Simulation summary

Q: What does B3LYP-D4/C-PCM give for the first transition state in the aqueous oxidation of the Si-Si bond of SiH2(OH)-SiF3 (a cluster model of silicon) by H2O2 (3 further explicit waters, etchant at 1 mol/L, multistep oxidation; at this point: Si-O forms and H transfer)?
A: The interatomic distance r(Si-Si) for the bond to the departing group is 2.342 Å and the magnitude of the imaginary frequency ν‡ is 411 cm-1.